DFT results

## Nb2Ta3 (I4/mmm)
r2SCAN results
net magnetization: 0.00 μB/atom

## MgO12Zr6 (R-3)
r2SCAN+rVV10 results
V/N: 11.7 Å^3/atom

## AlCu6Ge (Pmm2)
r2SCAN results
E_f: -0.09 eV/atom

## CsHgSe3Y (Cmcm)
r2SCAN, from the elastic constants results
longitudinal elastic wave velocity of the polycrystalline aggregate: 2.85 km s⁻¹
S-wave velocity VS of the polycrystalline aggregate: 1.67 km s⁻¹
θD from the elastic constants Cij: 169 K